Calculated properties

[TASK] O vacancy near the SiO2/4H-SiC(1-100) interface, within a-SiO2, 3.2 Å beyond interface 2, first shell of 2 Si (remark: one site in one model; shallow levels aren't counted): q (stable for all EF in the 4H-SiC gap) = 0.00 e